Calculated properties

With r2SCAN, we obtain for CoYZn$_{4}$ [Pmma, orthorhombic] a volume per atom of 16 A^3/atom.

With r2SCAN, we obtain for GaPt$_{5}$Sn [P4/mmm, tetragonal] a volume per atom of 17 A^3/atom.

With r2SCAN, we obtain for CuTi$_{2}$Zn$_{6}$ [Cmmm, orthorhombic] a volume per atom of 15 A^3/atom.

With r2SCAN+rVV10, we obtain for LaBiIn2Te4 [P2/m] a volume per atom of 35 A^3/atom.